Calculated properties

Au₄Cu₅Zn (010) surface [No. 12], film thickness 5.8 Å
functional: hybrid DFT (HSE06)
remark: doubtful: it includes the strain energy of another functional's geometry
surface energy: 1.18 J/m²

ZrTiNbN₃ (010) surface [No. 15], film thickness 4.7 Å
functional: hybrid DFT (HSE06)
remark: doubtful: it includes the strain energy of another functional's geometry
surface energy: 2.58 J/m²

LaZnSi (112̄0) surface [No. 187], film thickness 16.7 Å
functional: AM05
remark: doubtful: it includes the strain energy of another functional's geometry
surface energy: 1.49 J/m²

CaScSe2 [R-3m], (10-10) surface, 5.7 Å film
functional: hybrid DFT (HSE06)
remark: doubtful: it includes the strain energy of another functional's geometry
surface energy: 1.00 J/m²